Simulation summary

Compound & Case & Method & H-N distance (bond that the reaction forms) [Å] & H-N Mayer bond order (bond that the reaction forms) \\
\hline
the product complex of the gas-phase protolysis Sc(Me-amd)Cp2 + HCOOH → Sc(HCOO)Cp2 + HMe-amd & singlet; HMe-amd: N,N'-dimethylacetamidine, Me-amd: N,N'-dimethylacetamidinate & ωB97X-D3(BJ) & 1.02 & 0.91 \\